Simulation summary

At the r2SCAN meta-GGA level, Pd₂Si in P-62m (Fe₂P-type, (0001)[-12-10] shear, other stress components relaxed) shows a d(Pd–Si) of the most stretched bond at shear strain γ = 0% of 2.651 Å, a d(Pd–Si) of the most stretched bond at shear strain γ = 1.4% of 2.663 Å, a d(Pd–Si) of the most stretched bond at shear strain γ = 3.5% of 2.685 Å, a d(Pd–Si) of the most stretched bond at shear strain γ = 7% of 2.781 Å, a d(Pd–Si) of the most stretched bond at shear strain γ = 10.5% of 2.957 Å and a d(Pd–Si) of the most stretched bond at shear strain γ = 12.2% of 3.033 Å.